DFT results

At the PBEsol level, HfRh2Pd [No. 123] (wavelength: 633, thickness: 10) shows a mean absorption cross section per unit volume of a small sphere in water at wavelengths from 400 to 700 nm of 8.9 μm² per μm³, a mean absorption cross section per unit volume of a small sphere in water at wavelengths from 700 to 1350 nm of 5.6 μm² per μm³ and an average interband ε2 from 800 to 2500 nm of 35.5.